Simulation summary

compound, symmetry, case, method, remark, result
MgHg2Se3, "Imm2, orthorhombic", -, r2SCAN+SOC, -, conduction-band effective mass 0.06 m_0
Zr4Nb4Ni, "I4/mmm, tetragonal", -, PET-OMat-S (machine-learned potential), -, compression modulus 117 GPa
Mg6Rh2Pt, "P-3m1, trigonal", "substitutional nickel on the rhodium site (Ni_{Rh}), 1/8 substitution", GGA-PBEsol, -, "near-Fermi-level density of states (DOS, window half-width ≈ 0.4 eV) 0.356 states/eV per atom"
Ra2YOsO6, "Fm-3m, cubic", "substitutional potassium on the radium site (K_{Ra}), 1/8 substitution", HSE, not the ground state; doubtful: it includes the strain energy of another functional's geometry, energy of substitution 3.66 eV
zircon-type YVO4, -, "substitutional chromium on the vanadium site (Cr_{V}), 1/8 substitution", BEEF-vdW, -, total spin moment per cell 0.997 μB; largest atomic spin magnetic moment 0.884 μB
Sn2GeBr6, "P-31m, trigonal", -, rev-vdW-DF2, -, conduction-band effective mass 0.37 m_0
Ca2IrNi4Sb3, "C222, orthorhombic", -, r²SCAN, -, "near-Fermi-level density of states (DOS, window half-width ≈ 0.4 eV) 0.812 states/eV per atom"
ordered HgSe0.2Te0.8, "I-4, tetragonal", -, Stillinger-Weber (force field), -, lowest Γ-point phonon frequency excluding acoustic modes (imaginary reported as negative) 51.47 cm^-1